Simulation summary

| formula | space group | case | theory | remark | result |
|---|---|---|---|---|---|
| the aqueous cleavage of the Si-Si bond of SiH2(OH)-SiH3 (a cluster model of silicon) by HF2⁻ with NH4⁺ | - | 3 further explicit waters, etchant at 1 mol/L, its parts already together, associative path | LC-ωPBE-D3(BJ)/SMD//B3LYP-D4 | this method missed its lab check; rough, as its top isn't a saddle | Gibbs free energy barrier at 25 °C (largest rise from the reactants or any preceding minimum) 90.4 kJ/mol; per-bond log10 TST rate (rate in s⁻¹) for 1 M preassociated etchant at T = 25 °C -3.0 |
| hexagonal La2O3 | P-3m1 | La-site Al complexed with the O self-interstitial, charge +1, spin 1/2, about C1 symmetry, nucleus: La with 8 O at 2.31 to 2.97 Å, 2.97 Å from the atom with the most spin | DD-PBE0 on HSE06 geometries | the isotropic part lacks core polarization | ¹³⁹La Fermi contact hyperfine coupling -11.4 MHz; ¹³⁹La dipolar hyperfine term A_dip (A∥ = A_iso + 2A_dip) -1.78 MHz |
| alpha-GeSe | Pnma | Pt on Ge's site | r2SCAN+rVV10 with HSE06 band edges | spin-orbit coupling matters here, and is left out; less sure for a partly filled d or f shell; a charge may not be stable | trap level E_t − E_v (2-/3-) 1.28 eV; trap depth E_c − E_t (2-/3-) 0.08 eV |
| Ir | Fm-3m | cleavage fracture on a (111) plane decorated with Ge_Ir substitutional defects, 3.91 Ge atoms/nm² (1 per 4 primitive surface cells), charge-neutral supercell, cleaved between atomic layers 2.22 Å apart | r²SCAN | not checked against measurements | relaxed cleavage energy (sum over both faces) 4.34 J m⁻² |
| Ge(100)-(2×1) slab with one OH at the same end of every dimer in a row and one H at the opposite end | - | O atom (in C9H21O3Ti; bonded to C and Ti; one of 3 alike) of the adsorbed product of the step O-H* + Ti(OiPr)4 → O-Ti(OiPr)3* + iPrOH, 0.78 nm⁻² coverage | PBEsol ΔSCF on r2SCAN+rVV10 geometries | its lab check passed, but had no case like this; the product may have lower forms | O 1s BE (vs. E_vac of the adsorbate-free surface, one-point calibration to experiment) 535.91 eV |
| Pca2₁ HfO2 with 12.5% La on cation sites and compensating vacancies on 3.12% of O sites, dopants filling adjacent cation planes perpendicular to the b axis in turn | - | zero stress, Hf28La4O62 supercell, single domain, axis 1 ∥ long axis, axis 3 ∥ P (fluorite reference) | DFT-LDA | not checked against measurements | piezoelectric strain constant d33 -9.2 pm/V; piezoelectric strain constant d31 9.2 pm/V; piezoelectric strain constant d32 -5.9 pm/V; piezoelectric strain constant d15 6.1 pm/V; piezoelectric strain constant d24 9.8 pm/V; effective d33,f of a film clamped by its substrate, along c -7.05 pm/V |
| AbC CaB stacking of parallel MgBr2 on ZrSe2 | - | stacking listed bottom to top, anions in uppercase, layers strained to a common in-plane lattice constant | optB86b-vdW | not checked against measurements; sensitive to the choice of valence shells | total energy relative to the AbC AbC-stacked bilayer 66.72 meV per unit cell; vertical separation between the closest atomic planes of neighboring layers 3.733 Å |
| low-density amorphous structure of InGaZnO4 at 5.24 grams per cubic centimetre | - | O atom (of a hydroxyl; neighbours Ga at 1.93 Å (which has 4 O), In at 2.36 Å (6 O), Zn at 2.44 Å (5 O); H at 0.967 Å; 0.97 Å from the defect) at interstitial H (charge +1; as a hydroxyl; nearest metals Ga at 2.5 Å, Zn at 2.7 Å, In at 2.9 Å, Ga at 3.0 Å and In at 3.0 Å), 1 eV broadening applied, energy calibrant: measured ZnO peak | LAK with a full core hole on r2SCAN geometries | not checked against measurements; a learned potential made the glass | σ_peak (O K-edge absorption, 1st of 3 peaks) 1.12 Mb; O K-edge absorption cross section at the 2nd of 3 peaks 1.01 Mb; O K-edge absorption cross section at the 3rd of 3 peaks 0.35 Mb |
| aqueous cleavage of the Ge-H bond of Ge(GeH3)3-H (a cluster model of germanium) by F⁻ with NH4⁺ | - | 1 M pre-complexed etchant, +3 explicit H2O, direct reaction, no adduct formed | LC-ωPBE-D3(BJ)/SMD//B3LYP-D4 | this method missed its lab check; the change with temperature is unreliable; ωB97M-V's barriers for Ge and SiGe are far above those from measured etch rates | per-bond log10 TST rate (rate in s⁻¹) for 1 M preassociated etchant at T = 80 °C -11.7 |
| reaction Ru(cyclo[CH2CHCHCHCHCH])(PhEt)* → Ru(PhEt)* + cyclo[CH2CHCHCHCHCH]* on Ru(10-11) | - | PhEt: ethylbenzene | harmonic transition-state theory on optB88-vdW//rev-vdW-DF2 | the same calculation in rev-vdW-DF2 missed its lab check on barriers; an adsorbate's ring lies on the surface, and has nearly left its metal; the saddle is mainly another motion than the bond's breaking | log10 of the forward rate coefficient in s⁻¹ at 200 °C 10.2; log10 of the forward rate coefficient in s⁻¹ at 300 °C 10.7; log10 of the forward rate coefficient in s⁻¹ at 400 °C 11.1 |
| aqueous dissociation ([Sc(C6H5O2)(H2O)6]^2+ = [Sc(C6H4O2)(H2O)4]^+ + 2 H2O + H^+) | - | ligand, in any protonation state: catecholate | ωB97M-V/SMD//B3LYP-D4 with no outer waters and a literature proton hydration energy | this method missed its lab check; the method's mean absolute error on like measurements is 4.1 log units | acid dissociation constant (pKa) at 25 °C -4.2; standard Gibbs free energy change for the reaction at 25 °C -23.9 kJ/mol |
| rhombohedral FOY | - | C interstitial defect | r²SCAN | the spin is unsure; a lower state may be missing | number of unpaired electrons (q = -1) 1; number of unpaired electrons (q = -2) 0.0 |
| aqueous conversion of [Ti(C2H3O2)(H2O)5]²⁺ (pentagonal bipyramidal, doublet, ligand bound by 2 carboxyl O) to [Ti(C2H3O2)(H2O)5]²⁺ (octahedral, doublet, ligand bound by 1 carboxyl O) | - | ligand, in any protonation state: acetate | PBE0-D3(BJ)/SMD//B3LYP-D4 with no outer waters | not checked against measurements | ΔG⦵ at 25 °C -6.0 kJ/mol |
| bare GaN(10-10) slab | - | recoil ejection of N from the surface, outward normal impulse on the nitrogen atom, bound to the surface via 4 gallium neighbors and recessed 0.91 Å from the highest atom, 0.99 nm² simulation cell at 0 K | PBEsol on r2SCAN geometries | not checked against measurements | energy cost of removing a neutral nitrogen atom with all atomic positions fixed 8.61 eV |
| an extra Sb atom in amorphous sp²-bonded BN | - | charge 0, mean over cells' lowest sites | HSE06 on r2SCAN geometries | not checked against measurements; the glass is a bond-switching model; the guest binds to a flaw of the glass in some cells; the glass settled further in some cells | solution energy with a gas-phase Sb atom as reference -1.50 eV |
| amorphous oxide of In and Ga in the atomic ratio 2:1 | - | O atom (of a hydroxyl; neighbours In at 2.24 Å (which has 5 O), In at 2.29 Å (6 O), In at 2.37 Å (6 O); H at 0.982 Å; 0.98 Å from the defect) at interstitial H (charge -1; as a hydroxyl; nearest metals In at 2.4 Å, In at 2.5 Å, In at 2.5 Å, In at 2.9 Å and Ga at 3.2 Å) | HSE06 on r2SCAN geometries | such values missed their lab check; a learned potential made the glass; it may ionize in a larger cell; metals trap two of the electrons, and in HSE06 such forms are almost never as stable as charge +1; includes a lasting rearrangement of the glass; the sign means little, as η is near 1 | C_Q (e²qQ/h) of ¹⁷O 4.69 MHz; η_Q 0.86 |
| cubic diamond (C) | - | B on a lattice site complexed with Sn on a lattice site, global-minimum configuration found for each charge state | HSE | - | minimum principal component of the elastic dipole tensor, charge state +1, Fermi level at the valence band maximum (positive for expansion) 34.1 eV; elastic dipole P_mid (intermediate eigenvalue, positive for outward expansion of the crystal), charge +1, E_F = VBM 55.4 eV; P_max(q = +1, E_F = E_VBM), largest eigenvalue of the elastic dipole tensor (positive = expansion) 55.4 eV |
| amorphous oxide of Ga and Zn in the atomic ratio 1:5 | - | O atom (bonded to 1 Ga and 2 Zn; 3.40 Å from the defect) at interstitial H (charge -1; as a hydroxyl; nearest metals Zn at 2.2 Å, Zn at 2.3 Å, Zn at 2.3 Å, Zn at 2.4 Å and Zn at 2.5 Å) | r²SCAN | such values missed their lab check; a learned potential made the glass; it may ionize in a larger cell; metals trap two of the electrons, and in HSE06 such forms are almost never as stable as charge +1 | C_Q (e²qQ/h) of ¹⁷O 4.25 MHz; η_Q 0.49 |
| reaction HCl* → Cl* + H* on Ru/Si-terminated CsCl-type RuSi(110) precovered with 6.2 P per nm² | - | surface cell area 0.97 nm² | harmonic transition-state theory on r2SCAN+rVV10//rev-vdW-DF2 | the same calculation in rev-vdW-DF2 missed its lab check on clean surfaces' barriers | log10 of the forward rate coefficient in s⁻¹ at 200 °C 8.5; log10 of the forward rate coefficient in s⁻¹ at 300 °C 9.0; log10 of the forward rate coefficient in s⁻¹ at 400 °C 9.4; log10 of the reactive sticking coefficient at 300 °C -2.8 |
| a Ga vacancy near the interface of SiO2 on GaN(1-100) | - | 6.3 Å into the GaN from interface 1, at a site bonded to 4 N | r²SCAN | one site in one model; the defect moves or rebonds away from this site; the same calculation in HSE06 missed its lab check | disproportionation energy U_eff for 2 D^q → D^(q+1) + D^(q−1), q = +3 0.91 eV |
| quartz (O2Si) | P3_221 | Si-site Zr complexed with the O self-interstitial, charge +1, spin 1/2, about C1 symmetry, nucleus: Si with 4 O at 1.60 to 1.63 Å, 4.16 Å from the atom with the most spin | HSE | the isotropic part lacks core polarization | ²⁹Si principal hyperfine coupling constant (smallest in magnitude) 0.12 MHz; intermediate-magnitude principal value of the ²⁹Si hyperfine tensor 0.15 MHz; largest-magnitude principal component of A(²⁹Si) -0.53 MHz |
| a free-standing (110) film of 8 cation layers cut from cubic (fluorite, Fm-3m) CeO2 | - | with 2 HCl taken up on each face per 42 Å² cell | one-shot HSE06 on r2SCAN+rVV10 orbitals and geometries | not checked against measurements; sensitive to the arrangement of H; one-shot gaps come out too wide in this compound; the k-mesh can miss a band edge | χ (face with higher E_vac) 3.88 eV; electron affinity of the surface with the lower vacuum level 3.68 eV; calculated electronic band gap (counting any surface states) 4.25 eV |
| atomic Cl adsorbed on Ni/Si-terminated NiSi(111) precovered with 1.9 Me-amd per nm² | - | 1.54 nm² cell, Me-amd: N,N'-dimethylacetamidinate | rev-vdW-DF2 | the layer rearranges into a higher form than its reference, and a lower one may exist; the search may have missed a lower arrangement of the layer | net charge of the adsorbed species by Bader analysis -0.77 e; Δφ on adsorption -0.32 eV; upper end of the adsorbate's harmonic vibrational spectrum 277 cm^-1 |
| a free-standing (111) film of 6 cation layers cut from polar orthorhombic (Pca21) HfO2 | - | polar axis c, 1×2 cell, with 2 × (OH⁻ added on the positive face and H⁺ added on the negative face), doped with 2 Y for Hf and 1 O vacancy per 90 Å² cell, dopants in the outermost cation layer at the polarization's positive face | one-shot HSE06 on r2SCAN+rVV10 orbitals and geometries | not checked against measurements; sensitive to the arrangement of H; the k-mesh can miss a band edge | ionisation energy E_I on the P+ side 7.41 eV; IP (P⁻ surface) 7.05 eV; E_vac − E_CBM at the positive polar face 1.43 eV; electron affinity E_vac − E_C on the side with negative bound polarization charge 1.07 eV; calculated electronic band gap (counting any surface states) 5.98 eV |
| pristine tungsten (110) substrate | - | O atom (in C11H10Co2O5; bonded to C, and to 3 W of the surface) of the adsorbed product of the step CCTBA → CO* + C11H10Co2O5* (CCTBA dissociates at its Co-C bond), 0.88 nm⁻² coverage | r2SCAN ΔSCF on r2SCAN+rVV10 geometries | its lab check passed, but had no case like this; the product may have lower forms | O 1s BE (vs. E_F, one-point calibration to experiment) 532.14 eV |
| diamond cubic Si | Fd-3m | S on a lattice site complexed with Se on a lattice site, net magnetization 0 μB (q = +2), 1 μB (q = +1) | r²SCAN | such values missed their lab check | emission FWHM at 0 K for electron capture in charge state +2 0.05 eV; emission FWHM at 0 K for hole capture in charge state +1 0.05 eV |
| rhombohedral AlLaO3 | R-3c | Al vacancy, net magnetization 1 μB (q = -2), 0 μB (q = -3) | DD-r2SCAN | one charge is never the lowest (negative U); such values missed their lab check | energy released on relaxing charge state -2 from the equilibrium geometry of charge state -3 to its own 0.98 eV; electron–phonon coupling strength (Huang–Rhys factor) in charge state -2, from the geometry of charge state -3 30; effective phonon frequency ħΩ for charge state -2 in the -2/-3 configuration coordinate diagram 26 meV; energy released on relaxing charge state -3 from the equilibrium geometry of charge state -2 to its own 1.54 eV; electron–phonon coupling strength (Huang–Rhys factor) in charge state -3, from the geometry of charge state -2 46; effective phonon frequency ħΩ for charge state -3 in the -2/-3 configuration coordinate diagram 29 meV |
| the reaction H2O* → OH* + H* on Rh(111) precovered with 1.9 (Cp) per nm² | - | 1.57 nm² cell | harmonic transition-state theory on rev-vdW-DF2 | this method missed its lab check on clean surfaces' barriers | log10 of the forward rate coefficient in s⁻¹ at 200 °C 5.3; log10 of the forward rate coefficient in s⁻¹ at 300 °C 6.4; log10 of the forward rate coefficient in s⁻¹ at 400 °C 7.1; log10 of the site-normalized backward rate constant in s⁻¹ at unit coverages, 300 °C 6.7; base-10 logarithm of the reaction probability per incident gas molecule at 300 °C, if not blocked by the layer -4.4 |
| amorphous indium gallium zinc oxide with an atomic ratio of In:Ga:Zn = 1:3:2 | - | Zn atom (bonded to 4 O; 3.56 Å from the defect) at an O vacancy (charge +2; the missing O was bonded to 2 In and 1 Ga; nearest metals In at 2.2 Å, Ga at 2.8 Å, In at 3.0 Å, Zn at 3.2 Å and Ga at 3.3 Å) | LAK on r2SCAN geometries | such values missed their lab check; a learned potential made the glass | ⁶⁷Zn NQCC (C_Q) 22.8 MHz |
| Si–O bond cleavage in Si(OSiH3)2(OH)-OH (SiO2 cluster model) by HF with H3PO4 in aqueous solution | - | associative route in 1 M pre-associated etchant with 3 extra explicit solvent waters | r2SCAN-D4/SMD//B3LYP-D4 | this method missed its lab check; the change with temperature is unreliable | per-bond log10 TST rate (rate in s⁻¹) for 1 M preassociated etchant at T = 80 °C 3.6; per-bond log10 TST rate (rate in s⁻¹) for 1 M preassociated etchant at T = 160 °C 3.1 |
| bare monoclinic HfO2(001) | - | F atom (bonded to 2 Hf of the surface) of reacted MoF6 (split into F4Mo (on Hf and O) and 2 × F (on Hf)), coverage 0.95 per nm² | r2SCAN ΔSCF on r2SCAN+rVV10 geometries | its lab check passed, but had no case like this; the surface is metastable, as it has a lower form; other products may be lower | F 1s BE (vs. E_vac of the adsorbate-free surface, one-point calibration to experiment) 690.24 eV |
| GaSb | F-43m | Fe on Ga's site at the Sb core of the 90° Shockley partial, Burgers vector 1/6⟨112⟩, line along ⟨110⟩, glide plane (111), core structure: glide set, with the double-period reconstruction, one defect per 17.3 Å of line | r²SCAN | this method missed its lab check in Si; includes the potential of a charged line, which depends on the cell | defect–dislocation binding energy for q = -1, positive for attraction 0.60 eV |